Calculations on hexagonal Mg(0001) on a cubic Fe(111) substrate with r2SCAN+rVV10 yield a work of separation of 2.55 J/m², a shortest distance across of 2.58 Å and a contact potential of 0.0137 eV. Calculations on Fm-3m KH(100) on R3m MoS2(0001) with r2SCAN+rVV10 yield a work of separation of 0.292 J/m², a shortest distance across of 3.38 Å and an interface dipole of -0.991 eV. Calculations on Pm-3m Ti3InN(100) on Fm-3m Al(100) with r2SCAN+rVV10 yield a work of separation of 2.49 J/m², a shortest distance across of 2.09 Å and a contact potential of -0.678 eV. With r2SCAN+rVV10, we obtain for cubic Au(111) on an orthorhombic Bi₂Al₄O₉(010) substrate (remark: this method failed a lab check: work of separation) a work of separation of 0.363 J/m². Calculations on In(101) on top of HfC(001) with r2SCAN+rVV10 yield a work of separation of 1.59 J/m², a work of adhesion (at most twice the metal's surface energy) of 1.03 J/m², a contact angle of 0 degrees and a spacing of 2.45 Å. Calculations on hexagonal Dy(10-10) on a cubic CaS(100) substrate with r2SCAN+rVV10 (remark: this method failed a lab check: work of separation) yield a work of separation of 0.871 J/m². With r2SCAN+rVV10, we obtain for hexagonal MoSe₂(0001) on a rhombohedral ZnPdF₆(0001) substrate a work of separation of 0.466 J/m², a shortest distance across of 2.89 Å and an interface dipole of -2.75 eV. Calculations on tetragonal BiOF(001) on a cubic MgS(100) substrate, fit 2 with r2SCAN+rVV10 yield a work of separation of 0.529 J/m², a shortest distance across of 2.11 Å and an interface dipole of -0.983 eV. With r2SCAN+rVV10, we obtain for K(110) on top of Al-terminated LiAlO₂(101) (remark: this method failed a lab check: a work of adhesion's change between two substrates) a work of separation of 1.06 J/m², a work of adhesion (at most twice the metal's surface energy) of 0.265 J/m² and a contact angle of 0 degrees. Calculations on P-3m1 SrMg2As2(0001) on P63/mmc MoS2(0001), fit 2 with r2SCAN+rVV10 yield a work of separation of 0.467 J/m², a shortest distance across of 2.71 Å and an interface dipole of -0.655 eV. With r2SCAN+rVV10, we obtain for Cu(001) on top of corundum-structured In₂O₃(0001) (remark: this method failed a lab check: a work of adhesion's change between two substrates) a work of separation of 1.46 J/m², a work of adhesion (at most twice the metal's surface energy) of 1.46 J/m² and a contact angle of 106 degrees. Calculations on P63/mmc AgAlO2(10-10) on P4mm BaTiO3(110) with r2SCAN+rVV10 yield a work of separation of 0.769 J/m², a shortest distance across of 1.98 Å and an interface dipole of 1.21 eV.